Computed values

* MgAg₆In in No. 123: r2SCAN density 9.12 g cm⁻³, energy relative to the most stable decomposition products 4 meV atom⁻¹, energy of cohesion 2.75 eV/atom, DOS at EF 0.26 per eV per atom
* Sc₃ZrN in No. 194: r2SCAN density 4.17 g cm⁻³, energy relative to the most stable decomposition products 37 meV atom⁻¹, energy of cohesion 5.36 eV/atom, DOS at EF 0.70 per eV per atom
* MnAl7Nb7WO32 in Pm: r²SCAN0 density 4.69 g cm⁻³, energy relative to the most stable decomposition products 23 meV atom⁻¹
* Ti₈Al₂SbN₄ in No. 25: r2SCAN density 4.85 g cm⁻³, energy relative to the most stable decomposition products 113 meV atom⁻¹, energy of cohesion 5.64 eV/atom, DOS at EF 0.51 per eV per atom
* SrCaY₂Sc₄Ga₂Si₂S₄ in No. 11: r2SCAN density 4.00 g cm⁻³, energy relative to the most stable decomposition products 17 meV atom⁻¹, energy of cohesion 5.01 eV/atom, DOS at EF 0.40 per eV per atom
* olivine-type BeAl₂O₄: r2SCAN density 3.71 g cm⁻³, energy relative to the most stable decomposition products -17 meV atom⁻¹, energy of cohesion 6.42 eV/atom; vs experiment: density 3.7 g/cm³
* Cu₂O₃ in No. 43, without spin polarization: r²SCAN+U density 5.89 g cm⁻³
* cubic perovskite CsMgF₃: r²SCAN+rVV10 density 4.92 g cm⁻³, energy relative to the most stable decomposition products 41 meV atom⁻¹, energy of cohesion 4.56 eV/atom